r2SCAN predicts that FeSiTi [P-62m] has a mean Bader charge (Ti) of 1.38 e, a mean Bader charge (Fe) of -0.33 e and a mean Bader charge (Si) of -1.05 e.
r2SCAN gives GdSi2 [P6/mmm] a unscreened plasma energy of free electrons of 4.84 eV, a least unscreened plasma energy over polarisations of 3.46 eV, a lowest plasmon of 15.66 eV, a plasmonic quality −ε1/ε2 at 633 nm of 0.43, a sunlight absorbed by an opaque piece of 33 % and a daylight through a 10 nm film of 22 %.
r2SCAN+rVV10 predicts that ZrSeCl [Pmmn] has a mean Bader basin volume (Zr) of 13.7 Å³, a mean Bader basin volume (Se) of 29.1 Å³ and a mean Bader basin volume (Cl) of 29.2 Å³.
r2SCAN+U shifted to the HSE06 gap gives V3O(PO4)3 [P21/m] a refractive index at 589 nm (nearly perpendicular to the ab plane) of 1.55, a refractive index at 589 nm (along b) of 1.97 and a refractive index at 589 nm (at 6° from a) of 2.02.
r2SCAN predicts that Al3NiSc [P2_1/m] has a computed band gap of 0.0 eV.
r2SCAN predicts that Zr3FeAl3Sn2 [P-62m] has a shear modulus of 61.9 GPa, a Young's modulus of 156 GPa, a Poisson ratio of 0.26, a density of 6.28 g/cm³, a hydrostatic bulk modulus of 108 GPa and a universal anisotropy index of 0.45.
r2SCAN gives Ti6PdPt [Pm-3] a mean interband ε2 from 800 to 2500 nm of 57.
r2SCAN shifted to the HSE06 gap gives K2O6TeTi [R3] a refractive index at long wavelengths of 1.84, an electronic permittivity of 3.39, a refractive index at 589 nm of 1.88, a birefringence at long wavelengths of 0.091, a birefringence at 589 nm of 0.105 and a Abbe number of 30.
r2SCAN predicts that InNb2Ta [P4/mmm] has a resistivity times mean free path along worst axis of 26.3 ×10⁻¹⁶ Ω m².
r2SCAN predicts that AuNVZr2 [P4/mmm] has an elastic constant (C11) of 350 GPa, an elastic constant (C12) of 84.2 GPa, an elastic constant (C13) of 105 GPa, an elastic constant (C33) of 288 GPa, an elastic constant (C44) of 94.0 GPa and an elastic constant (C66) of 74.4 GPa.
r2SCAN gives Ag5CuMg6 [Cmmm] a permittivity at 633 nm (ε1) of -11 and a permittivity at 633 nm (ε2) of 20.
r2SCAN predicts that LaTlZn [P6_3/mmc] has an absorption of a small sphere in water (400 to 700 nm) of 19 μm²/μm³ and an absorption of a small sphere in water (700 to 1350 nm) of 5.7 μm²/μm³.
r2SCAN gives the 121Sb Mössbauer parameters of LuO6SbSn [P312] an isomer shift against InSb (Sb) of 8.14 mm/s, a quadrupole coupling (Sb) of -1.77 mm/s, a field gradient Vzz (Sb) of 4.03 ×10²¹ V/m² and a field gradient's asymmetry (Sb) of 0.00.
r2SCAN+rVV10 gives Cd4MnS4Se [I-4] a mean electron effective mass of 0.20 electron masses.
r2SCAN gives GaNTi3 [Cmcm] a volume of 14 Å³ per atom.
r2SCAN+rVV10 gives K4HgP2 [R-3m] a bulk modulus of 19 GPa.
r2SCAN gives CoNiRh4Ga2 [P4/mmm] a density of 10.6 g/cm³.
r2SCAN gives CaAg2Ge2 [I4/mmm] a field gradient Vzz (Ge) of 1.44 ×10²¹ V/m², a field gradient's asymmetry (Ge) of 0.00, a quadrupole coupling size (Ge) of 6.84 MHz and a highest NQR line (Ge) of 1.14 MHz.
r2SCAN gives LaPd8P2 [C2/m] a mean Bader charge (La) of 1.69 e, a mean Bader charge (Pd) of -0.20 e and a mean Bader charge (P) of -0.03 e.
r2SCAN+rVV10 shifted to the HSE06 gap gives MgS3Si [P2_1/m] a refractive index at 589 nm (at 28° from c) of 2.19, a refractive index at 589 nm (along b) of 2.25 and a refractive index at 589 nm (at 21° from a) of 2.32.
r2SCAN gives Eu2GdO6Os [R-3] a formation energy of -2.7 eV per atom.
r2SCAN+U gives BaCl6CsPu [P-31c] an energy above hull of 52 meV/atom and a density of 3.27 g/cm³.
r2SCAN+rVV10 predicts that BaBiRhSb [Cmcm] has a reflectance (450 nm) of 38 %, a reflectance (550 nm) of 46 %, a reflectance (633 nm) of 48 % and a reflectance (650 nm) of 49 %.
r2SCAN gives Ca6Mg3Zn [P2_1/m] a states at the Fermi level per eV per atom of its element (Ca 3d) of 0.76 and a states at the Fermi level per eV per atom of its element (Zn 3d) of 0.005.
r2SCAN gives PtScSi2 [Cmcm] a field gradient Vzz (Sc) of 2.01 ×10²¹ V/m², a field gradient's asymmetry (Sc) of 0.06, a quadrupole coupling size (Sc) of 10.7 MHz and a highest NQR line (Sc) of 2.29 MHz.
r2SCAN+U gives Ba2O6UZr [C2/m] a computed band gap of 1.6 eV.
r2SCAN+rVV10 gives C6H14ClGdN10O7 [P-1] a nearest neighbours (O–H) of 0.97 Å, a nearest neighbours (N–H) of 1.01 Å, a nearest neighbours (C–H) of 1.09 Å, a nearest neighbours (C–O) of 1.25 Å, a nearest neighbours (N–N) of 1.28 Å and a nearest neighbours (C–N) of 1.33 Å.
r2SCAN + spin-orbit coupling predicts that C6H13N3O9S2 [P-1] has a valence spin splitting of 0.00 meV, a valence spin splitting coefficient α of 0.00 eV Å, a conduction spin splitting of 0.00 meV and a conduction spin splitting coefficient α of 0.00 eV Å.
r2SCAN gives WFeNiIr [I-4m2] an interband ε2 (3 eV) of 28 and an interband ε2 (5 eV) of 11.
r2SCAN gives ZrSnSb [P4/nmm] a formation energy of -0.5 eV per atom.
r2SCAN predicts that Ga3Pd2PtSc3 [P-62m] has a states at the Fermi level per eV per atom of its element (Sc 3d) of 1.03, a states at the Fermi level per eV per atom of its element (Pd 4d) of 0.17, a states at the Fermi level per eV per atom of its element (Pt 5d) of 0.33, a states at the Fermi level per eV per atom of its element (Ga 4s) of 0.021 and a states at the Fermi level per eV per atom of its element (Ga 4p) of 0.82.
r2SCAN predicts that CoMnY [Imma] has a volume of 17 Å³ per atom.